First-principles data

Task: estimate the PBEsol result for a neutral O interstitial in Ta3AlB8 (P6/mmm) (48-atom cell, from the pure elements) (remark: doubtful).
Answer: energy of formation -0.65 eV

Task: estimate the HSE06 result for antimony replacing silicon (SbSi) (6-fold site) in Zr2Ni12Si7 (P-3, no. 147) (1 in every 14 substituted).
Answer: DOS near EF (about ±0.4 eV) 0.359 states/eV per atom

Task: estimate the revTPSS result for Pd2CoNiSn8 (I4/mmm, no. 139).
Answer: calculated energy gap 0.00 eV

Task: estimate the rev-vdW-DF2 result for a 2D sheet of SnWMoS6 (Cm, no. 8) (2-layer-thick film).
Answer: VBM depth below vacuum 5.48 eV

Q: What does HISS give for aluminum replacing gallium (AlGa) (site 3 of 4) in Ga8PAs7 (P2, no. 3) (1 in every 16 substituted)?
A: The calculated maximum gap around the Fermi energy is 1.990 eV and the calculated E_gap (HOMO-LUMO) is 1.990 eV.

Q: What does rVV10 give for tellurium replacing selenium (Te_{Se}) (site 2 of 7) in V2Pt2SSe7 (Pm, no. 6) (1 in every 14 substituted)?
A: The substitution energy E_sub is 0.45 eV.

Q: What does HSE06 give for Mg3VRh4 (R-3m, no. 166)?
A: The DOS near EF (about ±0.4 eV) is 0.350 states/eV per atom.

Task: estimate the r2SCAN+rVV10 result for Bi4TeSe5 (Cm) (remark: doubtful: it includes the strain energy of another functional's geometry).
Answer: formation energy from the elements -0.39 eV/atom

Task: estimate the HSE06 result for the Ti2WAl (110) surface (P4/mmm, no. 123) (d_slab = 11.4 Å).
Answer: calculated energy gap 0.00 eV

Q: What does r2SCAN give for the Mg7InSn2 (100) surface (I4/mmm, no. 139) (d_slab = 4.8 Å)?
A: The work function is 3.70 eV.

Q: What does PET-OMat-S (machine-learned potential) give for a neutral indium vacancy (VIn) (site 3 of 3) in CoIn6 (P4/mmm, no. 123) (in the indium-rich limit, using a cell of 28 atoms)?
A: The energy of formation is 0.26 eV.

Q: What does PBEsol give for the (110) surface of Ba2Mg3Pt2 (C2/m) (8.0 Å film)?
A: The DOS near EF (about ±0.2 eV) is 0.468 states/eV per atom.

Task: estimate the PBEsol result for the MgHg3Te4 (11-20) surface (R3m, no. 160) (d_slab = 4.6 Å).
Answer: VBM depth below vacuum 5.20 eV

Task: estimate the optB88-vdW result for the (010) surface of RuInO4 (P2/c) (11.4 Å film) (remark: not the ground state).
Answer: DOS near EF (about ±0.2 eV) 0.679 states/eV per atom, spin polarisation in the vicinity of the Fermi level 14.57 % and largest on-site spin moment 1.241 Bohr magnetons

Task: estimate the GW (G0W0@r2SCAN) result for a neutral sulfur vacancy (VS) in Mo2SSe3 (Pmm2, no. 25) (supercell size: 48 atoms).
Answer: calculated maximum gap around the Fermi energy 0.732 eV and calculated E_gap (HOMO-LUMO) 0.732 eV

Task: estimate the LDA result for In2Al2P3As (Fmm2, no. 42).
Answer: calculated maximum gap around the Fermi energy 1.180 eV and calculated E_gap (HOMO-LUMO) 1.180 eV

Task: estimate the r2SCAN+rVV10 result for TaW3S5Te3 (Pm).
Answer: lattice parameter a 5.750 Å, b lattice parameter 3.317 Å and cell length c 13.36 Å

Task: estimate the r2SCAN result for H4NCl phase III.
Answer: bulk elastic modulus 27 GPa
Experiment gives H4NCl (solid, Pm-3m) a bulk modulus of 17 GPa (single crystal, 250 K, single-crystal elastic constants).

Q: What does PBEsol+DMFT give for TiWMo4Cr2C8 (Fmm2, no. 42)?
A: The calculated energy gap is 0.00 eV.

Task: estimate the TM result for boron replacing nitrogen (BN) in Ba2IrAgN (P4/mmm, no. 123) (1 in every 6 substituted).
Answer: substitution energy E_sub 2.15 eV

Task: estimate the PBEsol+DMFT result for VSiTe (P4/nmm, no. 129).
Answer: calculated energy gap 0.00 eV

Task: estimate the PBEsol result for neutral tin on the bromine site (SnBr) (next to 2 Sn) in KSnBr3 (potassium tin tribromide) (Cmcm, no. 63) (supercell size: 30 atoms) (remark: doubtful).
Answer: total magnetic moment per cell 0.500 Bohr magnetons and largest on-site spin moment 0.116 Bohr magnetons

Task: estimate the HSE06 result for the La3NiSn (10-10) surface (P63/mmc, no. 194) (d_slab = 12.8 Å).
Answer: work function 3.01 eV

Task: estimate the HSE06 result for the (001) surface of GdMnO3 (Pnma) (10.6 Å film) (remark: not the ground state).
Answer: magnetic moment 2.20 μB/atom